formula & symmetry & functional & free-ion μ_eff of the f ion at room temperature [μ_B] \\
\hline
YbIn2Te3 & I4/mmm, #139 & the free ion's multiplets & 0.00 \\